An O atom (bonded to 3 Ga and 1 Zn; 3.68 Å from the defect) at interstitial H (charge +1; as a hydroxyl; nearest metals Ga at 2.5 Å, Ga at 2.6 Å, Ga at 2.6 Å, Ga at 3.1 Å and Ga at 3.2 Å) in amorphous In-Ga-Zn oxide (In:Ga:Zn = 1:4:1) was studied in HSE06 on r²SCAN geometries (remark: such values missed their lab check; a learned potential made the glass), where its ¹⁷O QCC (C_Q) equals 3.74 MHz.

An O atom (bonded to 1 In and 2 Ga; 3.11 Å from the defect) at an O vacancy holding two H (charge +2; as one H on metal and a hydroxyl; the missing O was bonded to 2 Ga; nearest metals Ga at 1.8 Å, Ga at 2.0 Å, Ga at 2.7 Å, In at 3.3 Å and In at 3.5 Å) in amorphous indium gallium oxide with an atomic In:Ga ratio of 1:2 was studied in LAK on r²SCAN geometries (remark: such values missed their lab check; a learned potential made the glass), where its ¹⁷O QCC (C_Q) equals 4.91 MHz.

An O atom (bonded to 2 In and 2 Zn; 2.60 Å from the defect) at two interstitial H from a split H2 (charge 0; as one H on metal and a hydroxyl; the metals nearest to either H are Zn at 1.8 Å, In at 2.0 Å, Zn at 2.5 Å, In at 2.6 Å and In at 2.6 Å) in amorphous indium zinc oxide with an atomic In:Zn ratio of 2:1 was studied in HSE06 on r²SCAN geometries (remark: such values missed their lab check; a learned potential made the glass), where its ¹⁷O QCC (C_Q) equals -2.13 MHz.

An O atom (bonded to 2 In and 1 Ga at 1.88 to 2.04 Å) in amorphous multicomponent oxide with In, Ga and Zn cations in a mole ratio of 2:3:1 (quenched, defect-free, sample ID 5) was studied in HSE06 on r²SCAN geometries (remark: such values missed their lab check; a learned potential made the glass), where its ¹⁷O QCC (C_Q) equals 5.55 MHz.

An O atom (bonded to 3 In and 1 Zn at 2.00 to 2.28 Å) in amorphous In-Ga-Zn oxide (In:Ga:Zn = 2:1:3) (defect-free, quenched sample 7) was studied in HSE06 on r²SCAN geometries (remark: such values missed their lab check; a learned potential made the glass), where its ¹⁷O QCC (C_Q) equals -1.90 MHz.

Within HSE06 on r²SCAN geometries, an O atom (of a hydroxyl; neighbours Zn at 1.96 Å (which has 4 O), Zn at 2.01 Å (4 O), Zn at 2.09 Å (4 O); H at 0.974 Å; 0.97 Å from the defect) at an O vacancy holding two H (charge +2; as one H on metal and a hydroxyl; the missing O was bonded to 2 Ga and 1 Zn; nearest metals Ga at 1.8 Å, Zn at 2.2 Å, Ga at 2.9 Å, Zn at 3.1 Å and Ga at 3.2 Å) in amorphous gallium zinc oxide with an atomic Ga:Zn ratio of 1:1 (remark: such values missed their lab check; a learned potential made the glass; the sign means little, as η is near 1) is found to have a ¹⁷O QCC (C_Q) of -5.64 MHz and an electric field gradient asymmetry parameter of 0.95.

An O atom (bonded to 2 In and 2 Ga; 2.78 Å from the defect) at interstitial H (charge -1; as H on metal; nearest metals Ga at 1.7 Å, In at 1.9 Å, Ga at 2.9 Å, Ga at 3.0 Å and In at 3.5 Å) in amorphous indium gallium oxide with an atomic In:Ga ratio of 1:1 was studied in DFT (r2SCAN) (remark: such values missed their lab check; a learned potential made the glass; usually not the lowest form at this charge), where its ¹⁷O QCC (C_Q) equals -2.63 MHz and its electric field gradient asymmetry parameter equals 0.53.

Within DFT (r2SCAN), an O atom (bonded to 3 In and 1 Ga; 3.82 Å from the defect) at an O vacancy holding one H (charge +1; as H on metal; the missing O was bonded to 3 In; nearest metals In at 2.0 Å, In at 2.5 Å, In at 3.2 Å, In at 3.3 Å and Ga at 3.5 Å) in amorphous In-Ga-Zn oxide (In:Ga:Zn = 3:2:1) (remark: such values missed their lab check; a learned potential made the glass) is found to have a ¹⁷O QCC (C_Q) of 3.10 MHz and an electric field gradient asymmetry parameter of 0.55.

An O atom (bonded to 3 Ga at 1.86 to 1.97 Å) in amorphous In-Ga oxide (In:Ga = 1:5) (defect-free, quenched sample 8) was studied in DFT (r2SCAN) (remark: such values missed their lab check; a learned potential made the glass), where its ¹⁷O QCC (C_Q) equals 5.52 MHz and its electric field gradient asymmetry parameter equals 0.24.

An O atom (bonded to 1 In and 3 Zn at 1.91 to 2.19 Å) in amorphous In-Zn oxide (In:Zn = 1:3) (defect-free, quenched sample 6) was studied in DFT (r2SCAN) (remark: such values missed their lab check; a learned potential made the glass), where its ¹⁷O QCC (C_Q) equals 2.13 MHz and its electric field gradient asymmetry parameter equals 0.85.

Within DFT (r2SCAN), an O atom (bonded to 2 In and 1 Ga; 3.25 Å from the defect) at interstitial H (charge -1; as a hydroxyl; nearest metals Ga at 2.3 Å, In at 2.4 Å, Ga at 2.6 Å, In at 2.6 Å and In at 3.4 Å) in amorphous indium gallium oxide with an atomic In:Ga ratio of 3:1 (remark: such values missed their lab check; a learned potential made the glass; it may ionize in a larger cell; metals trap two of the electrons, and in HSE06 such forms are almost never as stable as charge +1) is found to have a ¹⁷O QCC (C_Q) of 5.26 MHz and an electric field gradient asymmetry parameter of 0.11.

An O atom (bonded to 3 Ga; 3.48 Å from the defect) at an O vacancy (charge +2; the missing O was bonded to 3 Ga; nearest metals Ga at 2.0 Å, Ga at 2.1 Å, Ga at 2.7 Å, Ga at 2.9 Å and Ga at 3.3 Å) in amorphous gallium zinc oxide with an atomic Ga:Zn ratio of 5:1 was studied in LAK on r²SCAN geometries (remark: such values missed their lab check; a learned potential made the glass; includes a lasting rearrangement of the glass), where its ¹⁷O QCC (C_Q) equals 3.46 MHz.